compound & symmetry & system & functional & remark & (001) out-of-plane strain [%] \\
\hline
Mn-Co-Pt-Ni compound MnCoPt3Ni3 & #115 & -1.5% biaxial strain in the (001) plane & DFT-LDA & - & 1.649 \\
Ba-Al compound BaAl4 & #139 & +4.5% biaxial strain in the (001) plane & r2SCAN meta-GGA & - & -3.004 \\
potassium lanthanum ruthenium oxide (KLaRu2O6) & #121 & +1.5% biaxial strain in the (001) plane & r2SCAN meta-GGA & - & -1.037 \\
hafnium zirconium niobium nitride (HfZrNbN3) & #107 & +2% biaxial strain in the (001) plane & DFT (PBEsol) & - & -0.697 \\
Mn3Ni9Ga4 & P4/mmm & -0.8% biaxial strain in the (001) plane & DFT (PBE) & - & 1.149 \\
barium strontium zirconium oxide (BaSrZr2O6) & #123 & +2% biaxial strain in the (001) plane & DFT (PBEsol) & - & -0.890 \\
Hf2Zr3O10 & I4/mmm & +2.25% biaxial strain in the (001) plane & DFT (PBE) & - & -0.730 \\
Fe2SSe & P4/nmm & -1.5% biaxial strain in the (001) plane & rev-vdW-DF2 & doubtful & 1.541 \\
rutile SnO2 & P42/mnm & +1.5% biaxial strain in the (001) plane & DFT (PBE) & - & -0.959 \\
lanthanum antimonide (La2Sb) & #139 & -0.8% biaxial strain in the (001) plane & DFT (PBEsol) & - & 0.497 \\
Na-Y-Bi compound NaYBi & #139 & -4.5% biaxial strain in the (001) plane & DFT (PBE) & - & 1.845 \\
strontium lead titanium oxide (SrPbTi2O6) & #123 & -0.5% biaxial strain in the (001) plane & r2SCAN meta-GGA & - & 0.359 \\